DFT results

compound & symmetry & system & functional & remark & result \\
\hline
PtPd3Ni2Si3 & Amm2 & neutral nickel vacancy (V_Ni), 36-site supercell & PBEsol & - & density of states within about 0.4 eV of the Fermi energy 0.246 states/eV per atom \\
Al13Os4 & C2/m & gallium replacing aluminum (Ga_Al) (site 7 of 7), dopant: Ga, 3.85% & PBE & - & density of states within about 0.4 eV of the Fermi energy 0.254 states/eV per atom \\
Ga2AsI & Cm & - & r²SCAN & - & density of states within about 0.4 eV of the Fermi energy 0.141 states/eV per atom \\
CSi3 & P3m1 & neutral silicon vacancy (V_Si) (next to 3 C), 36-site supercell & PBEsol & - & density of states within about 0.4 eV of the Fermi energy 0.143 states/eV per atom \\
BeNi3Al2 & Cmmm & neutral Al-on-Ni antisite (12-fold site), 24-atom cell & LAK & - & density of states within about 0.4 eV of the Fermi energy 0.393 states/eV per atom \\
TaMoSe4 & P-6m2 & - & r²SCAN & - & density of states within about 0.4 eV of the Fermi energy 0.345 states/eV per atom \\
HfWO4 & P-1 & niobium replacing tungsten (Nb_W), dopant: Nb, 25% & PBE & - & density of states within about 0.4 eV of the Fermi energy 0.474 states/eV per atom \\
Ir3In & Pm-3m & - & BLYP & - & density of states within about 0.4 eV of the Fermi energy 1.001 states/eV per atom \\
SnNbVS6 & Cm & neutral sulfur vacancy (Vac_S) (next to 2 Nb and 1 Sn), 27-site supercell & PBE+D3(BJ) & - & density of states within about 0.4 eV of the Fermi energy 0.459 states/eV per atom; DOS spin polarization near EF 17.56 %; net spin magnetic moment per cell 2.139 Bohr magnetons; highest spin moment of any atom 0.918 Bohr magnetons \\
Pd2Se3S & P2_1 & tellurium replacing sulfur (Te_S), site fraction 1/4 & SCAN & doubtful & density of states within about 0.4 eV of the Fermi energy 0.271 states/eV per atom \\
CaAl2Si2 & P-3m1 & gallium replacing aluminum (Ga_Al), dopant: Ga, 16.7% & PBE+D3 & - & density of states within about 0.4 eV of the Fermi energy 0.143 states/eV per atom \\
TaMo3S6Se2 & Pm & - & PBE & doubtful & density of states within about 0.4 eV of the Fermi energy 0.252 states/eV per atom \\
Zr6CN3 & R3 & chlorine replacing nitrogen (Cl_N) (site 3 of 3), site fraction 1/12 & r²SCAN & - & density of states within about 0.4 eV of the Fermi energy 0.477 states/eV per atom \\
HfTa2Si6 & C222 & neutral nitrogen interstitial defect (N_i), 36-site supercell & r2SCAN+D3(BJ)-ATM+SOC & - & density of states within about 0.4 eV of the Fermi energy 0.255 states/eV per atom \\
MoWV2O8 & P1 & - & LDA & - & density of states within about 0.4 eV of the Fermi energy 0.452 states/eV per atom \\
La2C3 & I-43d & neutral carbon vacancy (V_C), 40-site supercell & PBE & - & density of states within about 0.4 eV of the Fermi energy 0.570 states/eV per atom \\
CdGeN2 & P3m1 & C substituting for N (next to 1 Ge), 12.5% C & PBEsol & - & density of states within about 0.4 eV of the Fermi energy 0.197 states/eV per atom \\
Re2MoO9 & Cmmm & fluorine replacing oxygen (F_O) (site 3 of 4), dopant: F, 11.1% & PBEsol & doubtful & density of states within about 0.4 eV of the Fermi energy 0.387 states/eV per atom \\
NbWMoC3 & P3m1 & boron replacing carbon (B_C) (next to 3 Mo and 3 Nb), site fraction 1/12 & PBE & - & density of states within about 0.4 eV of the Fermi energy 0.448 states/eV per atom \\
C15 TiCo2 & Fd-3m & - & PBEsol & - & density of states within about 0.4 eV of the Fermi energy 1.395 states/eV per atom \\
ZrTaC2 & R-3m & - & PBEsol & - & density of states within about 0.4 eV of the Fermi energy 0.275 states/eV per atom \\
Nb2AsP & Imm2 & - & r2SCAN+SOC & doubtful: the average over energy may be far from the value at the Fermi level itself, and can even change the other way & density of states within about 0.4 eV of the Fermi energy 0.252 states/eV per atom \\
Fe2MoNi2 & C2/m & - & LDA & - & density of states within about 0.4 eV of the Fermi energy 1.067 states/eV per atom; DOS spin polarization near EF -18.95 %; highest spin moment of any atom 2.267 Bohr magnetons \\
In2Ga2As3Sb & R3m & - & PBE & doubtful & density of states within about 0.4 eV of the Fermi energy 0.044 states/eV per atom \\
Nb3C2I & P-3m1 & W substituting for Nb (3-fold site), 16.7% W & LDA & - & density of states within about 0.4 eV of the Fermi energy 0.508 states/eV per atom \\
4H-Au & P6_3/mmc & - & PBE & - & density of states within about 0.4 eV of the Fermi energy 0.296 states/eV per atom \\
Pd2TeS3 & P2_1 & - & optB88-vdW & - & density of states within about 0.4 eV of the Fermi energy 0.598 states/eV per atom \\
dhcp Al & - & substitutional lead (Pb_Al) (site 1 of 2), +2% biaxial strain in the (0001) plane, 1/36 doping & PBEsol & - & density of states within about 0.4 eV of the Fermi energy 0.414 states/eV per atom \\
TaWMo2S8 & Pmm2 & neutral tantalum antisite on the molybdenum site (Ta_Mo) (site 1 of 2), 24-site supercell & vdW-DF-cx & doubtful & density of states within about 0.4 eV of the Fermi energy 0.339 states/eV per atom \\
SiC & I4/mmm & nitrogen replacing carbon (N_C), +2% biaxial strain in the (001) plane, 1/16 doping & PBEsol & doubtful & density of states within about 0.4 eV of the Fermi energy 0.082 states/eV per atom \\
NbW2MoSe8 & Pmm2 & antimony replacing tungsten (Sb_W) (site 2 of 2), site fraction 1/4 & r2SCAN+rVV10 & - & density of states within about 0.4 eV of the Fermi energy 0.219 states/eV per atom \\
ZrTi3Si4 & Pm & magnesium replacing titanium (Mg_Ti) (site 2 of 3), site fraction 1/12 & PBE & - & density of states within about 0.4 eV of the Fermi energy 0.447 states/eV per atom \\